{"compound": "RbSe3Cl", "space_group": "R3m", "method": "GGA-PBEsol", "remark": "doubtful: the cell is unstable against strain in DFT", "elastic constant C11 [GPa]": -33.27, "elastic constant C12 [GPa]": 84.25, "elastic constant C13 [GPa]": 3.23, "elastic constant C33 [GPa]": 29.39, "elastic constant C44 [GPa]": -0.70}
{"compound": "ordered Nb0.5Ta0.5Ru", "space_group": "Fm-3m", "method": "DFT-LDA", "remark": "doubtful: the cell is unstable against strain in DFT", "elastic constant C11 [GPa]": 159.6, "elastic constant C12 [GPa]": 334.0, "elastic constant C44 [GPa]": 79.72}